DFT (r2SCAN) gives ZrSn2GeO8 (space group I-4) a mean atomic volume of 10.9 Å³ per atom.